First-principles data

compound & symmetry & theory & volume per atom [Å^3/atom] \\
\hline
ordered SnSe$_{0.5}$S$_{1.5}$ & R-3m, rhombohedral & r²SCAN+SOC & 24.6 \\